DFT results

1. clean tantalum (110) surface, ordered monolayer of the phosphonic acid C11H26NO3P (R-PO(OH)2 → RPO3H* + ½ H2, R = 11-aminoundecyl), 4.35 molecules per nm², 1 per cell: optB88-vdW on rev-vdW-DF2 geometries (remark: this kind of calculation missed its lab check; such changes were mostly too negative; noisy by about 0.05 eV) coating-induced work function change -1.98 eV
2. amorphous In-Zn oxide (In:Zn = 2:1), O atom (bonded to 4 In at 2.07 to 2.25 Å), defect-free, quenched sample 4: DFT-r2SCAN (remark: such values missed their lab check; a learned potential made the glass) C_Q(¹⁷O) 0.51 MHz, electric field gradient asymmetry parameter 0.34
3. missing indium atom near the interface of In0.5Ga0.5As coherently grown on InP(001), 0.8 Å into the InP from interface 1, at a site bonded to 2 As + 2 P: HISS (remark: one site in one model; the defect moves or rebonds away from this site; a broken-symmetry spin state; the same calculation in HSE06 missed its lab check) effective correlation energy U_eff at charge state -1 -0.04 eV
4. bcc W Σ13 (431)[-111] symmetric tilt grain boundary containing C, one solute atom per 1.02 nm²: RPBE (remark: the same calculation in r2SCAN missed its lab check) E_seg at the most stable segregation site, relative to an interstitial site in bulk W (negative if bound) -2.08 eV
5. BN (F-43m, cubic), migration of the He interstitial, path: the lowest for long-range travel, charge 0: DFT-HSE06 (remark: not checked against measurements) E_mig 2.45 eV, volume of migration, defined as +∂Em/∂p 1.5 Å³, biaxial strain sensitivity of the activation energy for migration, (001) plane, tension positive -59 meV/%, smallest signed change in migration barrier per unit tensile strain over all orientations, uniaxial stress along [110] -100 meV/%, (∂Em/∂ε)_max over orientations, uniaxial stress along [110], tension positive 40 meV/%
6. amorphous In-Zn oxide (In:Zn = 1:2), Zn atom (bonded to 4 O; 3.99 Å from the defect) at an O vacancy holding two H (charge +2; as one H on metal and a hydroxyl; the missing O was bonded to 1 In and 3 Zn; nearest metals Zn at 1.7 Å, In at 1.9 Å, Zn at 2.2 Å, Zn at 2.7 Å and In at 3.3 Å): DFT-r2SCAN (remark: not checked against measurements; a learned potential made the glass; without the cell's charged background, about 0.2 eV higher per unit of positive charge; with the core hole its sign may differ) initial-state Zn 1s core-level shift (CLS) from the mean Zn binding energy in the defect-free film 0.23 eV, Zn 1s BE shift (initial state only, same atom, defective minus pristine) -0.01 eV
7. amorphous gallium-zinc oxide (1:5 Ga:Zn), O atom (of a hydroxyl; neighbours Zn at 2.16 Å (which has 4 O), Zn at 2.19 Å (4 O), Zn at 2.19 Å (4 O); H at 0.974 Å; 0.97 Å from the defect) at interstitial H (charge -1; as a hydroxyl; nearest metals Zn at 2.3 Å, Zn at 2.5 Å, Zn at 2.8 Å, Zn at 3.0 Å and Zn at 3.4 Å): DFT-r2SCAN (remark: not checked against measurements; a learned potential made the glass; metals trap two of the electrons, and in HSE06 such forms are almost never as stable as charge +1; includes a lasting rearrangement of the glass; without the cell's charged background, about 0.2 eV higher per unit of positive charge; with the core hole its sign may differ) initial-state O 1s core-level shift (CLS) from the mean O binding energy in the defect-free film 0.47 eV, O 1s BE shift (initial state only, same atom, defective minus pristine) 0.93 eV
8. lone Hf ad-atom on Mo(211): transition-state theory on PBEsol with r2SCAN+rVV10's prefactor (remark: the same calculation in r2SCAN+rVV10 missed its lab check on barriers) rate constant k_hop(25 °C) per path, easiest direction 70000 s⁻¹, rate constant k_hop(100 °C) per path, easiest direction 2.2e+06 s⁻¹, rate constant k_hop(250 °C) per path, easiest direction 1.1e+08 s⁻¹, rate constant k_hop(400 °C) per path, easiest direction 9.4e+08 s⁻¹
9. Cu (Fm-3m, cubic), (111) cleavage through a layer of substitutional Sn on Cu sites, 18.09 Sn per nm² or 1 per primitive cell of the plane, neutral cell, cut between atomic planes 2.06 Å apart: DFT-r2SCAN (remark: this method missed its lab check) change in relaxed cleavage energy per tin atom (energy of segregation from the crystal to the cleaved surface, negative means embrittlement) -0.65 eV, relative shift of the relaxed separation work from the pure-crystal value -60.0 %
10. 2H-AlN, Ti_Al-Zr_Al associate, charge +1, spin 1/2, about Cs symmetry, nucleus: Ti with 4 N at 1.94 to 2.07 Å, part of the defect and with the most spin: DFT-HSE06 (remark: transition-metal guests' couplings missed their lab check; much of the isotropic part may be the PAW potential's error; the orbital term is left out, and may be large) ⁴⁷Ti isotropic hyperfine coupling constant 35.7 MHz
11. an O vacancy with added S near the interface of amorphous La2O3 on amorphous SiO2, 0.5 Å into the amorphous La2O3 from interface 1: TASK (remark: one site in one model; shallow levels aren't counted; includes a wider rearrangement of the stack; its depth differs with its charge) thermodynamically stable charge state with EF at the valence band maximum of amorphous La2O3 2 e, stable charge state with the Fermi level at the conduction band minimum of a-La2O3 -2 e
12. Al2O3 on SiO2 (both amorphous), O atom (bonded to 1 H at 0.97 Å, 1 Si at 1.68 Å and 1 Al at 2.01 Å; bonded to the added H; 0.5 Å into the amorphous SiO2 from the interface) at an O vacancy with added 2 H (charge +4; 1.4 Å into the amorphous Al2O3 from the interface) in a stack: HSE06 ΔSCF (remark: atoms' shifts narrowly missed their lab check; one small model of the interface; includes a wider rearrangement of the stack; an unsure alignment; the passivant doesn't stay bonded at the defect; includes this model's interface dipole) ΔBE(O 1s) vs. the interior mean of defect-free amorphous Al2O3 4.18 eV
13. Ta2N (P-31m), P migration by the interstitial mechanism, at rest P takes a site of N and pushes that atom out: r2SCAN+rVV10 on rescaled r2SCAN geometries (remark: not checked against measurements; the lowest interstitial has a host atom off its site, which may take a high barrier to reach; in the undisturbed crystal it would dissolve less, bind to vacancies more strongly and perhaps move faster; reaching this path from the most stable site may cost more) classical energy barrier to three-dimensional migration (no ZPE) 3.34 eV, Em for 3D diffusion (incl. r2SCAN ZPE) 3.33 eV
14. monoclinic ZrO2, Ru_Zr center, charge -3, spin 1/2, about C1 symmetry, nucleus: O with 3 Zr at 2.07 to 2.16 Å, 2.99 Å from the atom with the most spin: PBEsol on HSE06 geometries (remark: this charge is never the stable one) isotropic ¹⁷O hyperfine constant A_iso -19.1 MHz, anisotropic ¹⁷O hyperfine coupling constant b (A∥ = a + 2b) -4.00 MHz, eQV_zz/h at the ¹⁷O nucleus -0.57 MHz, Voronoi spin population of the atom 0.034 electrons
15. amorphous Al2O3 between TiN(001) electrodes, Al atom (bonded to 1 N at 1.81 Å and 3 O at 1.81 to 1.84 Å; bonded to the added N; 3.6 Å into the amorphous Al2O3 from the electrode's outer plane) at N on O's site (2.1 Å into the amorphous Al2O3 from the electrode's outer plane) in a stack: PBEsol ΔSCF on r2SCAN geometries (remark: atoms' shifts narrowly missed their lab check; one small model of the interface; the stack has a lower, rebuilt form; the shift's zero is unsure by a few tenths of an eV; the frozen core made Al's shifts 12% off in test molecules) Al 2p XPS peak shift toward higher binding energy relative to the mean line of defect-free a-Al2O3 at 3–5.5 Å from the metal -0.59 eV, initial-state contribution to the Al 2p core-level shift relative to the average line 3 to 5.5 Å from the metal in defect-free amorphous Al2O3 -0.43 eV, final-state relaxation contribution to the Al 2p BE shift relative to the average for atoms 3 to 5.5 Å from the metal in pristine amorphous Al2O3 -0.16 eV
16. Mg substituting for Al at the Σ3 (111)[1-10] symmetric tilt grain boundary in NiAl with the CsCl structure, substituting on the most open Al site, one solute atom per 0.57 nm²: DFT-r2SCAN (remark: not checked against measurements) energy change on moving the solute from a substitutional site in bulk NiAl to the segregation site -0.33 eV